- Cu3In2(PO4)4 (space group P21/c): r2SCAN+U TN 13 K, magnetic transition temperature (MFA) 24 K, ΘCW -13 K, total magnon bandwidth W_mag 14 meV, max. magnon speed 4.4 km s⁻¹, smallest spin wave velocity 1.6 km s⁻¹
- TlTcH2Cl8 (space group C2/m): r2SCAN+rVV10 TN 77 K, magnetic transition temperature (MFA) 180 K, ΘCW 138 K, total magnon bandwidth W_mag 88 meV, max. magnon speed 18 km s⁻¹, smallest spin wave velocity 3.0 km s⁻¹